compound  space group  system  functional  result
Heusler GaRu2V  -  Fe_Ru center, 1/16 substitution  HSE06  D(E) averaged from about 0.4 eV below to about 0.4 eV above EF 0.050 states/eV per atom
ScY2MgC  P4/mmm  Hf_Sc center, 1/6 substitution  r²SCAN+rVV10  D(E) averaged from about 0.4 eV below to about 0.4 eV above EF 0.772 states/eV per atom
GaAl3In4Zr8  I4/mmm  -  r2SCAN  D(E) averaged from about 0.4 eV below to about 0.4 eV above EF 0.583 states/eV per atom; mixing energy relative to Zr2InAl and Zr2InGa in the P4/mmm structure 1.877 meV/atom
NiZn5  Amm2  -  PBEsol  D(E) averaged from about 0.4 eV below to about 0.4 eV above EF 0.311 states/eV per atom
NbHf4C2N3  Cm  neutral V_Hf center (site 2 of 4), calculated in a cell of 30 atoms  r²SCAN+SOC  D(E) averaged from about 0.4 eV below to about 0.4 eV above EF 0.225 states/eV per atom
Ga3NiSc3Si2  P31m  -  PBEsol  D(E) averaged from about 0.4 eV below to about 0.4 eV above EF 0.438 states/eV per atom
pentamolybdenum trisilicide  C2/c  Fe_Si center (next to 8 Mo and 2 Si), 1/12 substitution  r²SCAN+rVV10  D(E) averaged from about 0.4 eV below to about 0.4 eV above EF 0.633 states/eV per atom
Sc8P3S4O  R-3m  -  vdW-DF2  D(E) averaged from about 0.4 eV below to about 0.4 eV above EF 0.442 states/eV per atom